Computed values

| formula | case | theory | remark | ΔE vs. the mean of the q+1 and q−1 charge states (state q never stable if ΔE > 0) [eV] |
|---|---|---|---|---|
| amorphous oxide with a metal composition of In:Ga:Zn = 2:3:1 | O vacancy (charge +1; the missing O was bonded to 2 In and 1 Ga; nearest metals In at 1.7 Å, Ga at 1.8 Å, In at 2.5 Å, Ga at 2.9 Å and Zn at 3.0 Å) | hybrid DFT (HSE06) | not checked against measurements; a learned potential made the glass | 0.52 |
| amorphous Ga2O3 | O vacancy (charge +1; the missing O was bonded to 3 Ga; nearest metals Ga at 1.8 Å, Ga at 1.9 Å, Ga at 2.2 Å, Ga at 3.4 Å and Ga at 3.5 Å) | hybrid DFT (HSE06) | not checked against measurements; a learned potential made the glass | 1.35 |
| amorphous oxide with a metal composition of In:Ga:Zn = 1:3:6 | O vacancy (charge +1; the missing O was bonded to 2 Ga and 1 Zn; nearest metals Ga at 1.7 Å, Ga at 1.8 Å, Zn at 2.6 Å, Zn at 3.2 Å and Ga at 3.3 Å) | hybrid DFT (HSE06) | not checked against measurements; a learned potential made the glass | 0.87 |
| amorphous oxide with a metal composition of In:Ga:Zn = 3:2:1 | O vacancy (charge +1; the missing O was bonded to 3 In and 1 Ga; nearest metals In at 1.9 Å, In at 2.3 Å, In at 2.5 Å, Ga at 2.8 Å and In at 3.8 Å) | hybrid DFT (HSE06) | not checked against measurements; a learned potential made the glass; it may ionize in a larger cell | 0.49 |
| amorphous Ga-Zn-O with Ga:Zn = 2:1 | O vacancy holding one H (charge 0; as H on metal; the missing O was bonded to 2 Ga and 1 Zn; nearest metals Ga at 1.9 Å, Ga at 2.0 Å, Zn at 2.1 Å, Ga at 2.6 Å and Zn at 3.1 Å) | hybrid DFT (HSE06) | not checked against measurements; a learned potential made the glass | 0.94 |
| amorphous In-Ga-Zn oxide (In:Ga:Zn = 5:1:6) | O vacancy (charge +1; the missing O was bonded to 2 In and 2 Zn; nearest metals In at 2.0 Å, Zn at 2.0 Å, In at 2.5 Å, Zn at 2.7 Å and Zn at 3.1 Å) | hybrid DFT (HSE06) | not checked against measurements; a learned potential made the glass; it may ionize in a larger cell | 0.07 |
| amorphous InGaZnO4 | O vacancy holding one H (charge 0; as H on metal; the missing O was bonded to 1 Ga and 2 Zn; nearest metals Ga at 1.7 Å, Zn at 2.1 Å, In at 2.6 Å, Zn at 3.0 Å and Zn at 3.4 Å) | hybrid DFT (HSE06) | not checked against measurements; a learned potential made the glass | 1.89 |
| amorphous Ga-Zn oxide (Ga:Zn = 1:1) | O vacancy (charge +1; the missing O was bonded to 1 Ga and 2 Zn; nearest metals Zn at 1.6 Å, Zn at 2.0 Å, Ga at 2.8 Å, Ga at 3.2 Å and Ga at 3.4 Å) | hybrid DFT (HSE06) | not checked against measurements; a learned potential made the glass | 0.78 |